Computed values

Task: estimate the r2SCAN+rVV10 result for the reaction Si-H + HCl → Si-Cl + H2 of one molecule with one Si-H bond in amorphous silicon nitride with excess silicon and 13 at.% incorporated H (SiN:H, simulated as Si52N56H16) (at one 1.48 Å bond picked for a low transition state, with the attacked Si bonded to 1 H and 3 N, and the leaving H to 1 Si, with the molecule beside it, before it reacts) (remark: the glass is a bond-switching model).
Answer: Si(attacked)–H(leaving) distance 1.47 Å, distance of the molecule's chlorine atom from the attacked silicon atom 3.51 Å, r(Cl_mol···H_transferred) 1.34 Å and r(H···H) between the transferring and leaving atoms 3.82 Å